[ωB97M-V//ωB97X-D3(BJ)] the gas-phase protolysis NbF5 + (CH3)3CNH2 → Nb((CH3)3CNH)F4 + HF: quantum tunnelling correction factor at 100 °C from the Eckart model for the highest transition state = 1, quantum tunnelling correction factor at 200 °C from the Eckart model for the highest transition state = 1, quantum tunnelling correction factor at 300 °C from the Eckart model for the highest transition state = 1, quantum tunnelling correction factor at 400 °C from the Eckart model for the highest transition state = 1
[r2SCAN + T-matrix and Boltzmann transport] α-Al2O3 (R-3c), interstitial Ni, charge +2, 2 unpaired electrons, no free-carrier scattering, 1e20 defects/cm³ (remark: this method missed its lab check on dopants that give free carriers; the defect's scattering is probably a little low; leaves out scattering by the defect's spin or reorientation): average inverse phonon lifetime due to defects at 2 THz = 1.1 ns⁻¹, average inverse phonon lifetime due to defects at 3 THz = 6.0 ns⁻¹, average inverse phonon lifetime due to defects at 4 THz = 22 ns⁻¹, average inverse phonon lifetime due to defects at 6 THz = 240 ns⁻¹, average inverse phonon lifetime due to defects at 8 THz = 180 ns⁻¹, average inverse phonon lifetime due to defects at 12 THz = 190 ns⁻¹
[rev-vdW-DF2//r2SCAN+rVV10] hydroxylated monoclinic HfO2(-111) with terminal and bridging OH coverages of 2.3 and 2.3 per nm², in which 0.8 OH per nm² have been replaced by Cl, reaction OH(surface) + HCl(g) → Cl(surface) + H2O(g), 1.31 nm^2 surface supercell (remark: not checked against measurements): avg. reaction energy, zero to current coverage = -0.44 eV
[r2SCAN+rVV10] rock salt Al0.67Sc0.33N with Ge on 18.8% of the cation sites and compensating vacancies on 6.25% of the cation sites, stress-free, one quasi-random Al20Sc16Ge9N48 cell (remark: this method missed its lab check): energy relative to the wurtzite phase = 125.7 meV per formula unit
[PBEsol + dilute-defect thermodynamics] orthorhombic AlZr (No. 63), Al_Zr center (remark: not checked against measurements): low-temperature effective formation energy at exact stoichiometry = 1.14 eV
[ωB97X-D3(BJ)] gas-phase reaction MoOF4 + Si(O)(OSiH3)2 → MoO(OSiF(OSiH3)2)F3, second reactant: a molecular model of a silanone, which is an Si=O; surface modeled: silica (remark: the new group bends back onto the metal, which a surface may not allow): interatomic distance of the former Mo–F bond in the product = 4.41 Å, MBO(Mo···F) for the cleaved bond in the product = 0.00, d(Mo–O) of the new bond in the product = 1.85 Å, Mo-O Mayer BO (bond formed, product) = 0.95, d(Si–F) of the new bond in the product = 1.58 Å, Si-F Mayer BO (bond formed, product) = 1.23
[r2SCAN-D4//ωB97X-D3(BJ)] gas-phase dissociation SbH2(SMe) → SbH2 + SMe (remark: not checked against measurements): bond dissociation energy at 0 K = 2.27 eV
[DFT-r2SCAN] Co substituting for Ru at the Σ3 (112)[1-10] symmetric tilt grain boundary in RuAl with the CsCl structure, one impurity atom per 0.87 nm² (remark: not checked against measurements; the host has moments that may be an artifact): ΔW_sep per solute atom (Rice-Wang), solute at the most stable site of either fracture surface, negative for embrittlement = -0.58 eV, change in the Griffith work of interfacial separation due to the solute (most stable site on either fracture surface) = -0.11 J m-2, ΔE_seg,surf vs substitutional site in bulk RuAl, most stable site on either fracture surface, negative if bound = -0.70 eV
[r2SCAN on r2SCAN+rVV10 geometries] clean GaN(10-10), reacted HBr (split into Br (on Ga) and H (on N)), coverage 1.01 × 10¹⁴ cm⁻² (remark: other products may be lower): adsorbate-induced vacuum level shift relative to the adsorbate-free surface = 0.45 eV
[RPBE//r2SCAN+rVV10] (2×1) structure of the clean Si0.25Ge0.75(001) surface, reaction SiH4(g) → SiH3* + H* (dissociative adsorption) at the two atoms of one dimer (bare Si and bare Si), periodic surface cell, 2.51 nm² (remark: not checked against measurements; one random arrangement of the alloy): reactant adsorption energy (negative if bound) = 0.07 eV, product energy referenced to the separated reactants = -1.60 eV
[scalar-relativistic MP2] isolated Ba⁰–Lu⁰ atom pair, lowest state found, referenced to the free atoms (remark: not checked against measurements): energy relative to the separated atoms at R = 0.4 Å = 8449.2 eV, energy relative to the separated atoms at R = 0.7 Å = 1281.3 eV, energy relative to the separated atoms at R = 0.8 Å = 756.3 eV, energy relative to the separated atoms at R = 0.9 Å = 468.7 eV, energy relative to the separated atoms at R = 1 Å = 300.8 eV, energy relative to the separated atoms at R = 1.1 Å = 196.6 eV
[RPBE on rescaled r2SCAN geometries] hexagonal NTa (No. 187), freestanding [2-1-10]-oriented nanowire, 1.14 nm in diameter,, wire stoichiometry Ta14N14, 28 atoms in the 1D unit cell, temperature 300 K, axial current flow (remark: not checked against measurements): G_ball (ΔEF = -0.2 eV) = 7.09 G₀, G_ball (ΔEF = -0.1 eV) = 6.51 G₀, G_ball (ΔEF = +0.1 eV) = 4.84 G₀, G_ball (ΔEF = +0.2 eV) = 5.67 G₀
[LC-ωPBE-D3(BJ)/SMD//B3LYP-D4] HCl-mediated Si–O bond scission in the SiO2 model cluster Si(OSiH3)F2-OSiH3 in water, associative reaction path, 1 M etchant as a preformed complex, 3 added explicit waters (remark: this method missed its lab check): effective activation Gibbs energy at 25 °C (maximum rise above the lowest preceding minimum, reactants included) = 93.5 kJ/mol, log₁₀(k_TST/s⁻¹) per bond (25 °C, [preassociated etchant] = 1 M) = -3.6
[r2SCAN ΔSCF] In-Ga-Zn oxide (amorphous, 1:3:6 metal atomic ratio), Zn atom (neighbours O at 1.85, 1.90 and 1.93 Å; nearest metal Ga at 3.18 Å; 2.32 Å from the defect) at an O vacancy (charge +2; the missing O was bonded to 1 In and 2 Zn; nearest metals In at 2.1 Å, Zn at 2.3 Å, Zn at 3.0 Å, Ga at 3.3 Å and Zn at 3.4 Å) (remark: not checked against measurements; a learned potential made the glass; without the cell's charged background, about 0.2 eV higher per unit of positive charge): XPS chemical shift ΔEb of the Zn 2p level relative to its mean in the defect-free film = 0.72 eV
[RPBE] Ta solute atom at the [001] symmetric tilt Σ5 (210) grain boundary in face-centred cubic Cu, one impurity atom per 0.86 nm² (remark: the same calculation in r2SCAN missed its lab check): solute segregation energy to the lowest-energy site from a substitutional site in bulk Cu (negative if bound) = -0.39 eV
[LAK on r2SCAN geometries] amorphous-phase Ga2O3, O atom (bonded to 2 Ga; 3.07 Å from the defect) at an O vacancy holding one H (charge +1; as H on metal; the missing O was bonded to 4 Ga; nearest metals Ga at 1.8 Å, Ga at 2.1 Å, Ga at 2.2 Å, Ga at 2.3 Å and Ga at 3.4 Å) (remark: such values missed their lab check; a learned potential made the glass): ¹⁷O quadrupolar coupling constant C_Q = 4.46 MHz